First-principles data

Task: estimate the PBE result for silicon dioxide (space group #46).
Answer: calculated bandgap energy 5.62 eV
When SiO2 (phase not stated) is measured, the band gap is 9.0 eV (300 K).

Task: estimate the HSE06 result for hafnia (space group #136) (using the TiO₂ cell parameters).
Answer: calculated bandgap energy 5.90 eV
Measurements on unstrained HfO2 (monoclinic, P21/c) find a band gap of 5.8 eV.

Task: estimate the PW91 result for ZnLu₂S₄ (space group #227).
Answer: calculated bandgap energy 0.50 eV
Measurements on ZnLu2S4 (olivine type, Pnma) find a band gap of 3.7 eV.

Task: estimate the GW (G0W0@PBE) result for cubic perovskite yttrium orthoaluminate (space group #221) (under 15 GPa pressure).
Answer: calculated bandgap energy 4.75 eV

Task: estimate the HSE06@PBE result for Ga₂AlAs₃ (space group #8) (using the Ga₂AlP₃ cell parameters).
Answer: calculated bandgap energy 1.83 eV

Task: estimate the GW (G0W0@PBE) result for galena (PbS) (space group Fm-3m) (+1.5% biaxial strain in the (001) plane).
Answer: calculated bandgap energy 0.89 eV
In experiments on unstrained PbS (Fm-3m), the band gap is 0.41 eV (bulk).

Task: estimate the PBEsol result for TiTa₂NbC₄ (space group #65) ((001) biaxial strain, ε = +1.6%).
Answer: calculated bandgap energy 0.00 eV

Task: estimate the HSE06@PBE result for CuAu-ordered Ga₂PAs (space group #115).
Answer: calculated bandgap energy 1.85 eV
In the lab, GaP0.5As0.5 (alloy, F-43m) shows a band gap of 2.05 eV.